First-principles data

GW (G0W0 from PBE) gives ordered GeTe0.5Se0.5 (space group Pm) (remark: doubtful: the step to a band edge, which was taken from another method's bands, may not hold here) a calculated band gap of 0.0 eV.

DFT-r2SCAN gives Nb2OSi (space group C2) a DOS within ~0.4 eV of E_F of 0.402 states/eV per atom.

PET-OMat-S (machine-learned potential) predicts that a Pt_Ag center (next to 1 Ag, 7 Cu and 4 Sn) in AuAg3Cu8Sn4 (space group Cm) (1 in 6) has a substitutional energy of -0.9 eV.

DFT-PBEsol predicts that Ag substituting for Pd in Pd (space group Fm-3m) (12.5% Ag) has an a of 3.898 Å, a mean dopant-site bond length (CN = 12) of 2.757 Å and a relative change in volume per atom of 1.569 %.

PBEsol0 predicts that SiGe (space group P3m1) has a calculated band gap of 1.6 eV. As measured, Si0.5Ge0.5 (alloy, amorphous) has an optical gap of 1.43 eV (film, hydrogenated a-Si,Ge:H, about 50 at.% Ge, magnetron sputtered, Tauc plot).

rev-vdW-DF2 predicts that the (0001) facet of tantalum digermanide (TaGe2) (space group P6_222) (11.2 Å film) (remark: doubtful: it includes the strain energy of another functional's geometry) has a surface energy of 2.0 J m-2.

DFT-PBE gives C15 CaAl2 (space group Fd-3m) a DOS within ~0.4 eV of E_F of 0.519 states/eV per atom.

DFT-PBEsol gives an Ag_Pd center in HfPdAl (space group F-43m) (6.25% Ag) an a of 6.143 Å, a mean dopant-site bond length (CN = 8) of 2.693 Å and a relative change in volume per atom of 0.251 %.